| Compound | Case | Method | Remark | Result |
|---|---|---|---|---|
| bare, unpassivated (-111) surface of the monoclinic polymorph of HfO2 | Cl atom (in Cl3Ti; bonded to Ti) of the adsorbed product of the step TiCl3* → TiCl2* + Cl* (earlier: TiCl4 dissociates at its bond to Cl), coverage 0.76 per nm² | r²SCAN on r²SCAN+rVV10 geometries | the product may have lower forms | Bader charge of Cl (ground state) -0.56 e; Bader charge of Cl (with the core hole, counting its charge) 0.11 e; adsorbate's gain of Bader electrons with the core hole (which overstates the charge transfer) 0.34 |
| amorphous SiO2 slab bearing 4.1 OH per square nanometer of surface | band of the skeletal bend at CH bonded to two C and Hf (mixed with the skeletal bend at Hf bonded to five C and three O; bend of CH bonded to two C and Hf; 2 modes per cell) at the reacting site after the step O-H* + (O)2Hf(C5H5)(NMe2)* → (O)3Hf(C5H5)* + HNMe2 (earlier: HfCp(NMe2)3 binds at O-H and loses NMe2 as HNMe2, then the grafted group loses NMe2 as HNMe2 to another O-H), 1.5 nm² cell | r²SCAN+rVV10 | one small patch, and a learned potential made the glass; the product may have lower forms | share of the named motion in the band 54 % |